the reaction O3* → O2* + O* on Rh(111) precovered with 1.3 (Cp) per nm², 1.57 nm² cell; harmonic transition-state theory on RPBE//rev-vdW-DF2 (remark: no saddle, as the path falls straight to the products; may be too fast, as any rise to the separated fragments isn't counted; a reactant or product has no intact minimum); lg(k_rev/s⁻¹) at 300 °C, site-normalised, unit coverages -6.1
Zr(NMe2)4 adsorbed on hydroxylated bixbyite In2O3(111), with 3.4 bridging OH per nm², coverage 0.56 per nm², reacted: ZrC8H25N4 (with H from the surface, on In and O); ωB97M-V//r²SCAN+rVV10 (remark: not checked against measurements; other products may be lower); reactive chemisorption energy, gas-phase reference (negative = exothermic) -3.08 eV
hexagonal Pd2Si (P-62m), vacancy-mediated migration of Ta, occupying the Pd lattice site, associated with a missing Pd atom; optB86b-vdW on r²SCAN geometries (remark: not checked against measurements; activation energies built on it missed their lab check); energy barrier for migration parallel to [001] 1.60 eV; upper bound on the 3D migration barrier 1.86 eV; highest transition-state energy among the impurity hops, referenced to the ground-state impurity–vacancy complex 1.56 eV
amorphous In-Ga-Zn-O (In:Ga:Zn = 10:1:1), O atom (bonded to 3 In at 2.06 to 2.15 Å), melt-quench model no. 5, without defects; r²SCAN with semicore states (remark: such values missed their lab check; a learned potential made the glass); C_Q(¹⁷O) 5.39 MHz
Si(111), with one H on each top Si atom, etch step (*Si)SiBr3 + HF(g) → *SiH + SiBr3F(g) (HF breaking the last Si-Si back bond), 1.15 nm² cell; r²SCAN+rVV10 (remark: not checked against measurements); adsorption energy of the pre-reaction complex (negative if exothermic) -0.24 eV; E(separated products) − E(separated reactants) -0.95 eV
SiN(C(CH3)(NCH(CH3)2))(CH(CH3)2) adsorbed on Ni/Si-terminated NiSi(010) (axes b < a < c); rev-vdW-DF2 (remark: this method missed its lab check; the surface itself rearranges); formation energy with CH4(g), NH3(g), SiH4(g) and H2(g) as reference species 4.19 eV
monoclinic ordered Ga0.125Al0.875N (Cm), Bi replacing Al, at the 4b lattice site of an ordered alloy, with 4 nitrogen neighbours averaging 1.89 Å from the site, grown to favour this defect most, with bismuth at a chemical potential of 0 eV and aluminum at -2.23 eV, taking the pure elements as zero; r²SCAN with HSE06 band edges (remark: not checked against measurements); defect formation energy at the valence band maximum (q = +2) 1.13 eV; defect formation energy at the valence band maximum (q = +1) 2.89 eV; defect formation energy at the valence band maximum (q = 0) 5.47 eV; defect formation energy at the valence band maximum (q = -1) 10.31 eV; defect formation energy at the valence band maximum (q = -2) 15.44 eV; defect formation energy at mid-gap 5.47 eV
tetragonal Si3W5 (I4/mcm), structure type W5Si3, tensile axis ∥ [001], other σ_ij = 0; DFT-r2SCAN (remark: past the first instability in r2SCAN); dilatation at 37.5% applied strain in tension 21.3 %; dilatation at 40% applied strain in tension 22.8 %; dilatation at 42.5% applied strain in tension 24.3 %; dilatation at 45% applied strain in tension 25.7 %
monoclinic O2Zr (P21/c), Y replacing Zr adjacent to Cl replacing O, charge +1, spin 1/2, on the O site with 3 Zr at a mean 2.09 Å, about C1 symmetry, nucleus: Cl with 2 O at 2.37 to 2.70 Å, 3 Zr at 2.47 to 3.03 Å and 1 Y at 2.74 Å, part of the defect, 2.37 Å from the atom with the most spin; r²SCAN on HSE06 geometries (remark: this charge is never the stable one); Voronoi atomic spin population ρ 0.147 electrons
Si-doped 2H-WSe2 (P63/mmc) with 2.08% of Se sites substituted (6.7×10²⁰ cm⁻³), layered crystal in bulk form, neutral dopant superlattice, r2SCAN+rVV10 cell parameters of the undoped host, SOC excluded; LAK on r²SCAN+rVV10 geometries (remark: not checked against measurements); shift of the lowest split CBM level upon doping -0.060 eV; Bloch spectral weight of the lowest-lying level of the split CB edge 30 %; energy of the second-lowest split conduction-band-edge level in the doped crystal relative to the undoped edge 0.039 eV; CB-edge spectral weight in the 2nd-lowest split level 60 %
reaction MoOCl4* → MoOCl3* + Cl* on Si-terminated Mo3Si(110) precovered with 7.4 Cl per nm², slab cell with a surface area of 1.35 nm²; r²SCAN+rVV10//rev-vdW-DF2 (remark: the same calculation in rev-vdW-DF2 missed its lab check on clean surfaces' barriers; the layer rearranges into a higher form than its reference, and a lower one may exist; only an estimate, as no saddle converged; it binds differently on the clean surface); E_TS(covered) − E_TS(clean), both relative to the gas phase 3.60 eV
β-Si3N4(0001) with 6.0 NH2 and 6.0 NH per nm², reaction N-SiF3* + NH3 → N-SiF2(NH2)* + HF (co-reactant's ligand exchange; following N-H* + SiF4 → N-SiF3* + HF; the grafted Si is bonded to one NH of the surface), 1.50 nm² cell; transition-state theory on r²SCAN+rVV10 (remark: this method missed its lab check on barriers; the products lie above the transition state); base-10 logarithm of the forward reaction rate constant (s⁻¹) from the adsorbed complex at 300 °C 6.5; base-10 logarithm of the forward reaction rate constant (s⁻¹) from the adsorbed complex at 400 °C 7.5